BaCuIn₂Ge [I4mm, #107] by DFT (r2SCAN) -> average interband ε₂ between 800 and 2500 nm 18
La3Ga3Ge2 [Cmcm] by DFT (r2SCAN) -> average interband ε₂ between 800 and 2500 nm 30